gaseous HfF2(NMe2), name: (dimethylamido)difluorohafnium by binary-encounter-Bethe (BEB) theory on Hartree-Fock orbitals with an ωB97M-V threshold (remark: not checked against measurements; Hartree-Fock's electronic state may differ from DFT's) => Maxwellian electron-impact ionization rate coefficient at Te = 2 eV 6.8e-16 m³/s, Maxwellian electron-impact ionization rate coefficient at Te = 3 eV 3.6e-15 m³/s, Maxwellian electron-impact ionization rate coefficient at Te = 5 eV 1.8e-14 m³/s, Maxwellian electron-impact ionization rate coefficient at Te = 10 eV 8.5e-14 m³/s
the gas-phase dissociation LaOCl → LaCl + O by CCSD(T)//ωB97X-D3(BJ) (remark: not checked against measurements; a ground state's spin is unsure) => bond dissociation energy (BDE) at 0 K 7.71 eV
interstitial N solute at the asymmetric 52.2° Σ75 (3 -4 0)/(2 -11 10) boundary in fcc Cu, MLFF-screened site, rank 64 out of 90 counting from the most stable, areal solute concentration 1.04 atoms/nm² by DFT (PBEsol) (remark: not checked against measurements) => segregation energy E_seg, referenced to the lowest-energy site in bulk Cu (negative means segregation is favorable) -0.26 eV
gas-phase dissociative electron attachment e⁻ + AsMe2(iPr) → AsMe2 + iPr⁻ by PBE0-D3(BJ)//ωB97X-D3(BJ) (remark: not checked against measurements) => thermochemical reaction threshold ΔE(0 K) 2.83 eV
a-InGaZnO4 (cooling rate 3 K/ps), H atom (neighbours Zn at 1.81 Å (which has 4 O), Zn at 1.97 Å (4 O), Ga at 2.03 Å (5 O); nearest O at 2.54 and 2.55 Å) at interstitial H (charge -1; as H on metal; nearest metals Zn at 1.8 Å, Zn at 2.0 Å, Ga at 2.0 Å, Ga at 2.8 Å and Zn at 3.1 Å) by LAK on r²SCAN geometries (remark: such values missed their lab check, which had only other elements; a learned potential made the glass; usually not the lowest form at this charge) => ²H quadrupole coupling constant C_Q 0.031 MHz, asymmetry parameter η of the electric field gradient tensor 0.58
Ge(100)-(2×1), with one H on each dimer atom, band of the Ge-H stretch of GeH bonded to three Ge (one mode per cell) at the reacting site before the step Ge-H* + SiMe3(NMe2) → Ge-SiMe3* + HNMe2, 1.3 nm² cell by rev-vdW-DF2 (remark: not checked against measurements) => IR band intensity per simulation cell (electric field along the surface normal) 24 km/mol
2H-AlN, pair made of boron replacing aluminum and silicon replacing aluminum, defect charge of +1 by r2SCAN meta-GGA => q_Bader(Al) for one atom 3.3 Å from the defect center 2.40 e, q_Bader(N) for one atom 3.4 Å from the defect center -2.38 e, q_Bader(Al) for one atom 3.9 Å from the defect center 2.40 e, q_Bader(Al) for one atom 4.0 Å from the defect center 2.40 e, q_Bader(Al) for one atom 4.5 Å from the defect center 2.40 e
Ni2Si (Pnma), one F atom captured by the Ni monovacancy, energetically most favorable Ni site, F adjacent to 1 Si by PBEsol on rescaled r²SCAN geometries (remark: not checked against measurements) => binding energy of interstitial fluorine to the vacancy excluding ZPE (positive for attraction) 2.07 eV, energy released when the vacancy captures an interstitial F atom (positive if exothermic, with r²SCAN zero-point correction) 2.08 eV
hydroxylated α-Al2O3(0001), with 15.3 bridging OH per nm², N atom (in C4H12NSi; bonded to 2 C and Si; accepting an H bond from O) of the adsorbed product of the step O-H* + SiMe2(NMe2)2 → O-SiMe2(NMe2)* + HNMe2, coverage 0.73 per nm² by HSE06 ΔSCF on r²SCAN+rVV10 geometries (remark: not checked against measurements; the product may have lower forms) => N 1s photoemission peak shift on the binding-energy scale, taking N coordinated to 2 C and one Si in vapor-phase SiMe2(NMe2)2 as zero -0.71 eV
the transition state of the gas-phase reaction MoCl5 + Si(CH3)(OSiH3)3 → Mo(CH3)Cl4 + SiCl(OSiH3)3, doublet path; second reactant: a molecular model of a methyl; surface modeled: a low-k organosilicate by ωB97X-D3(BJ) => length of the breaking Mo–Cl bond 2.52 angstrom, Mayer bond index of the breaking Mo···Cl bond 0.59, length of the breaking Si–C bond 2.24 angstrom, Mayer bond index of the breaking Si···C bond 0.39, forming Mo–C bond length 2.19 angstrom, Mo–C Mayer bond order (forming bond) 0.88
dissociative electron capture by gaseous SnFCl3 to give SnCl3 + F⁻ by PBE0-D3(BJ)//ωB97X-D3(BJ) (remark: not checked against measurements) => thermochemical reaction threshold ΔE(0 K) 1.20 eV
single gas-phase pair of neutral Co and Bi atoms, lowest-energy electronic solution found, vs. two non-interacting atoms by scalar-relativistic ωB97M-V (remark: not checked against measurements) => interaction energy at a separation of 0.8 Å 495.5 eV, interaction energy at a separation of 0.9 Å 307.8 eV
zinc-blende GaAs (F-43m), N on As's site next to interstitial H, charge +1, C3v symmetry, atom: the defect's H, with 1 N as neighbours by r2SCAN meta-GGA => largest wavenumber from the one-atom partial Hessian (rest of the lattice frozen) 3212 1/cm, Einstein wavenumber along the intermediate principal axis (all other atoms fixed) 848 1/cm, ν̃_E (softest axis, all other atoms fixed) 848 1/cm
NbRh (Pmma), (110) top surface, current along [001], single crystal with fully diffuse surfaces by PBEsol + a Boltzmann size-effect model (remark: not checked against measurements; its bulk resistivity comes from a calculation that missed its lab check; the lattice has imaginary phonons at 295 K in one or more functionals) => line resistivity at 295 K (5 nm CD, aspect ratio 1) 36.4 μΩ cm, line resistivity at 295 K (10 nm CD, aspect ratio 1) 30.7 μΩ cm, line resistivity at 295 K (20 nm CD, aspect ratio 1) 28.0 μΩ cm
amorphous In-Ga-Zn oxide (In:Ga:Zn = 2:3:1), In atom (neighbours O at 2.09, 2.11, 2.12, 2.22 and 2.29 Å; nearest metal Ga at 3.13 Å; 5.04 Å from the defect) at an O vacancy holding one H (charge 0; as H on metal; the missing O was bonded to 1 In and 2 Ga; nearest metals Ga at 1.9 Å, In at 1.9 Å, Ga at 2.1 Å, Ga at 3.1 Å and Ga at 3.6 Å) by LAK on r²SCAN geometries (remark: not checked against measurements; a learned potential made the glass; the isotropic part lacks core polarization; this form is never the stable one in HSE06) => isotropic part of the ¹¹⁵In hyperfine tensor 40.4 MHz, principal ¹¹⁵In hyperfine coupling constant of least magnitude 38.7 MHz, intermediate-magnitude principal value of the ¹¹⁵In hyperfine tensor 39.2 MHz, ¹¹⁵In A-tensor principal value (largest by absolute value) 43.2 MHz
initially bare Si0.5Ge0.5(100), with buckled dimers (p(2×2)), after adsorbing 16.3 F per nm², reaction HF(g) → F(surface) + 1/2 H2(g), 1.23 nm² surface cell by rev-vdW-DF2//r²SCAN+rVV10 (remark: r2SCAN+rVV10 missed its lab check on metals; a rebuilt layer, which a real surface needn't reach; one random arrangement of the alloy) => average ΔE of reaction over the coverage range from zero to the present coverage -1.39 eV
gas-phase electron–TeO2F2 collision process yielding the TeOF2⁺ fragment ion, a neutral O atom and 2 free electrons by PBE0-D3(BJ)//ωB97X-D3(BJ) (remark: not checked against measurements) => thermochemical reaction threshold ΔE(0 K) 12.70 eV
β-Si3N4 (P63/m), O on N's site, 2c (on the threefold axis) N site, charge +1, no free-carrier scattering, averaged over directions by PBEsol (partly with r²SCAN force constants) + T-matrix and Boltzmann transport (remark: the same calculation in r2SCAN missed its lab check on dopants that give free carriers; the defect's scattering is probably a little low; this method makes the pure crystal's conductivity far too high) => 300 K lattice thermal conductivity at a defect density of 1E17 cm-3 163 W/m·K, lattice thermal conductivity at room temperature for a defect concentration of 1 × 10¹⁸ cm⁻³ 163 W/m·K, lattice thermal conductivity (LTC) with 1 × 10^19 defects/cm^3 at room temperature 161 W/m·K, κ_latt(300 K) at a defect concentration of 1×10²⁰ cm⁻³ 150 W/m·K, κ_lat(300 K) at a defect concentration of 1×10²¹ cm⁻³ 105 W/m·K
hydroxylated α-cristobalite SiO2(101) (single silanols, 4.9 OH/nm²), C atom (in C2H6Ga; bonded to 3 H and Ga; one of 2 alike) of the adsorbed product of the step O-H* + GaMe3 → O-GaMe2* + CH4, areal coverage of 0.61 per square nanometer by r²SCAN on r²SCAN+rVV10 geometries (remark: the product may have lower forms) => ground-state Bader charge of C -0.46 e, q_Bader(C) with the core hole (hole charge included) -1.20 e, ΔN_Bader of the adsorbate (core-hole state minus ground state, overestimates charge transfer) 0.11, range of initial-state C 1s core-level shifts among like atoms (max − min) 0.09 eV
H_i defect in amorphous Ga-Zn oxide, cation ratio Ga:Zn = 5:1, structure 3, 174 atoms per cell by HSE06 (relaxed in HSE06) + transition-state theory with r²SCAN prefactors (remark: a learned potential made the glass; the activation energy is too high, to judge by measurements) => activation energy for defect diffusion (charge +1, 100–400 °C) 1.42 eV, log10 of the diffusion pre-exponential factor D0 in cm²/s, charge state +1, 100 to 400 °C -0.8
elementary step CH3CCHCCH3* + * → CH3CCHCCH2* + H* on θ-CuAl2(001) with Al termination by harmonic transition-state theory on optB88-vdW//rev-vdW-DF2 (remark: the same calculation in rev-vdW-DF2 missed its lab check on barriers) => decadic logarithm of the forward rate coefficient in s⁻¹ at 200 °C 1.8, decadic logarithm of the forward rate coefficient in s⁻¹ at 300 °C 3.7, decadic logarithm of the forward rate coefficient in s⁻¹ at 400 °C 5.0, common logarithm of the rate constant of the back reaction in s⁻¹ per site, at 300 °C and unit coverages 3.2
unsaturated bond on a Ga atom bonded to three N atoms, close to the interface of Al2O3 on Al0.25Ga0.75N(0001), 0.9 Å into the Al0.25Ga0.75N from interface 1, the Ga face, (0001), of Al0.25Ga0.75N against Al2O3, total charge 0, reaction: Ga• + HCl → Ga-Cl + H by HSE06 hybrid DFT (remark: one path at one site in one model; not checked against measurements) => activation energy of the forward reaction 0.05 eV, reverse barrier 0.52 eV, energy difference between final and initial states, E_f − Ei -0.46 eV
reaction cod* + O* → cyclo[CCH2CH2CHCHCH2CH2CH]* + OH* on Ir(111), cod: 1,5-cyclooctadiene by r²SCAN+rVV10//rev-vdW-DF2 (remark: not checked against measurements) => energy of reaction with all species adsorbed separately -0.17 eV
amorphous indium gallium zinc oxide with an atomic ratio of In:Ga:Zn = 3:2:1, O atom (bonded to 1 In, 1 Ga and 1 Zn; 2.80 Å from the defect) at interstitial H (charge -1; as a hydroxyl; nearest metals Zn at 2.3 Å, Ga at 2.5 Å, In at 2.7 Å, In at 2.7 Å and In at 2.7 Å) by r2SCAN meta-GGA (remark: not checked against measurements; a learned potential made the glass; it may ionize in a larger cell; metals trap two of the electrons, and in HSE06 such forms are almost never as stable as charge +1; includes a lasting rearrangement of the glass; without the cell's charged background, about 0.2 eV higher per unit of positive charge; with the core hole its sign may differ) => initial-state O 1s core-level binding energy shift relative to the O average in the defect-free film -0.49 eV, change in the atom's initial-state O 1s binding energy on introducing the defect -0.24 eV
clean Mo(110), reaction SiMe(NMe2)3 → SiMe(NMe2)2* + NMe2* (SiMe(NMe2)3 = tris(dimethylamino)(methyl)silane), cell footprint 1.12 nm², gas pressure set to 10 Pa by transition-state theory on r²SCAN+rVV10 (remark: this method missed its lab check on sticking probabilities; the saddle may be that of another motion) => log10 A (s⁻¹), reaction from the adsorbed state, 250 °C 12.7, log10 of the first-order rate constant for reaction of the adsorbed species, in s⁻¹, at 250 °C 12.8, log10 of the back-reaction rate constant in s⁻¹ at 250 °C -4.8, log10 of the reactive sticking probability at 250 °C 0.0
Ru(0001), with a full layer of H in fcc hollows, C atom (bonded to O, and to Ru of the surface) of intact adsorbed CO, coverage 0.99 per nm² by PBEsol ΔSCF on r²SCAN+rVV10 geometries (remark: not checked against measurements) => C 1s core-electron binding energy shift (ΔCEBE) relative to C bound to O in an isolated CO molecule once the adsorbate-free substrate's work function is added -5.29 eV
a-InZnO (In:Zn = 1:2), Zn atom (bonded to 4 O at 1.92 to 2.11 Å) (the lower in coupling of 2 such), quenched sample no. 1, free of defects by r²SCAN with semicore states (remark: such values missed their lab check; a learned potential made the glass; the sign means little, as η is near 1) => QCC C_Q for Zn-67 22.5 MHz
monoclinic (P21/c) Hf0.5Zr0.5O2 with Fe on 18.8% of the cation sites and compensating vacancies on 4.69% of the O sites, stress-free, one quasi-random Hf13Zr13Fe6O61 cell by HSE06 hybrid DFT (remark: an electronic state is unsure) => average low-frequency dielectric constant at constant strain 18.2, minimum principal static dielectric constant (clamped, constant strain) 16.2, median principal value of the static relative permittivity tensor, constant strain 19.1, highest principal static k value at fixed strain 19.4
the gas-phase dissociation Ca(allyl) → Ca + allyl by CCSD(T)//ωB97X-D3(BJ) (remark: not checked against measurements) => bond dissociation energy (BDE) at 0 K 1.53 eV
homogeneous gas-phase protolytic reaction between SiHCl3 and H2O2 producing SiCl3OOH and H2 by PW6B95-D3(BJ)//ωB97X-D3(BJ) => ΔrH(298 K) -79.3 kJ/mol
α-Ga2O3, hydrogen in an interstitial position, +1 charge state, 1 × 10²⁰ defects per cm³, excluding scattering by free carriers, isotropic average by HSE06 (partly with r²SCAN force constants) + T-matrix and Boltzmann transport (remark: the same calculation in r2SCAN missed its lab check on dopants that give free carriers; the defect's scattering is probably a little low) => lattice contribution to thermal conductivity at room temperature including boundary scattering with Lb = 20 nm 5.42 W/m·K, lattice contribution to thermal conductivity at room temperature including boundary scattering with Lb = 100 nm 8.15 W/m·K, lattice contribution to thermal conductivity at room temperature including boundary scattering with Lb = 1000 nm 11.8 W/m·K
a-HfO2 with an OH site density of 6.7 sites/nm², reaction O-[C4H12NSi]* + HfCpCl3 → O-Hf(C5H5)Cl2* + [C4H12NSi]Cl (HfCpCl3 = trichloro(cyclopentadienyl)hafnium) at a full inhibitor layer of bis(dimethylamino)dimethylsilane (bound by SiMe2(NMe2)2 + H* → SiC4H12N* + C2H7N; 1.7 per nm²), cell footprint 1.19 nm², gas pressure set to 10 Pa by transition-state theory on rev-vdW-DF2//r²SCAN+rVV10 (remark: not checked against measurements; an unconfirmed saddle; one patch of a glass that a learned potential made; with estimated vibrations) => log10(net TOF / s⁻¹) at 150 °C, without competing reactions -20.4, log10(net TOF / s⁻¹) at 250 °C, without competing reactions -16.9, log10(net TOF / s⁻¹) at 350 °C, without competing reactions -14.5